Calculated properties

With DFT (r2SCAN), we obtain for an O atom (bonded to 2 In and 2 Ga; 3.87 Å from the defect) at an O vacancy (charge +2; the missing O was bonded to 1 In and 2 Ga; nearest metals In at 1.8 Å, Ga at 1.9 Å, Ga at 2.2 Å, Ga at 3.5 Å and Zn at 3.7 Å) in amorphous In-Ga-Zn oxide (In:Ga:Zn = 1:2:1) (remark: not checked against measurements; a learned potential made the glass; includes a lasting rearrangement of the glass; without the cell's charged background, about 0.2 eV higher per unit of positive charge; with the core hole its sign may differ) an O 1s binding energy shift without final-state effects, relative to the O average in the defect-free film of -0.10 eV and an initial-state O 1s core-level shift (CLS) from the same atom's binding energy in the pristine structure of 0.27 eV. Calculations on an O atom (bonded to 1 In, 1 Ga and 1 Zn; 2.83 Å from the defect) at interstitial H (charge -1; as H on metal; nearest metals In at 1.7 Å, In at 3.0 Å, Ga at 3.2 Å, In at 3.3 Å and Zn at 3.6 Å) in reduced-density amorphous InGaZnO4 (ρ = 4.75 g cm⁻³) with DFT (r2SCAN) (remark: not checked against measurements; a learned potential made the glass; usually not the lowest form at this charge; without the cell's charged background, about 0.2 eV higher per unit of positive charge; with the core hole its sign may differ) yield an O 1s binding energy shift without final-state effects, relative to the O average in the defect-free film of 0.11 eV and an initial-state O 1s core-level shift (CLS) from the same atom's binding energy in the pristine structure of -0.04 eV.